First-principles data

We ran r²SCAN on the V_Si–V_Si center in silicon (Si) (net spin 1 μB at charge +1 and 0 μB at charge 0) (remark: may be a broken-symmetry spin state; such barriers missed their lab check, and real ones can be far lower) and found that its Marcus capture barrier (electron capture at charge +1) is 2.13 eV, its classical capture barrier from the configuration-coordinate curves (hole capture at charge 0) is 0.00 eV and its Marcus capture barrier (hole capture at charge 0) is 0.00 eV.